Crystal; Space group; Case; Method; Remark; Result
Sr2La4Sn3O2; I4/mmm; (101) surface, 4.8 Å film; r2SCAN-L; -; electron affinity (EA) 2.22 eV
Ti₂TaZn₆; P6/mmm; -; r2SCAN; -; "unit-cell parameter a 7.302 Å; lattice parameter c 2.911 Å"
NbTi₂Mo₂S₁₀; Cm; 2D sheet, 2 layers; rVV10; -; E_vac − EF 6.22 eV
Zr₂NiSi₂; C2/m; Sb atom occupying a Si lattice site (Sb_{Si}) (4-fold site), 1 in 12; HSE06; -; substitutional energy 1.07 eV
Rb₂NbCl₆ (1 1 1); Fm3̄m; 17.2 Å film; PBEsol; -; surface energy per unit area 0.07 J/m^2
NiNb2S6; C2/m; neutral S vacancy (next to 2 Nb and 1 Ni), 27-atom cell, from the pure elements; HSE06; doubtful: it includes the strain energy of another functional's geometry; ΔEf 2.41 eV
Pd₃Au₄Cu; C2/m; neutral vacant Au site (Vac_{Au}) (next to 4 Au, 3 Cu and 5 Pd), 32-atom cell, from the pure elements; vdW-DF-cx; doubtful: it includes the strain energy of another functional's geometry; ΔEf 1.92 eV
VSn₂Se₆; P3̄1m; 2D sheet, 1 layer; PBEsol; doubtful: the cells may differ in a second way, such as a distortion that only some of them made, so their differences needn't come from the stated change; electronic DOS in a window of about ±0.2 eV centered on the Fermi energy 0.480 states/eV per atom
Ga2AlN2P; Imm2; neutral Al vacancy, 30-atom cell; HSE06; -; max. displacement of host atoms 0.559 Å
Ag₂Zn₃Ga₂ (0 0 1); C2/m; 13.0 Å film; GAM; -; E_vac − EF 4.22 eV
ZrO2; P42/nmc; Rh substituting for Zr, 1 in 16; r2SCAN; -; "total spin moment ms of the cell 1 Bohr magnetons; largest atomic spin magnetic moment 0.613 Bohr magnetons"
Ag₂HgBr₂I₂; P2; neutral Hg self-interstitial (Hgᵢ), 28-atom cell; HSE06; doubtful; calculated largest spacing between adjacent energy levels near the Fermi level 1.736 eV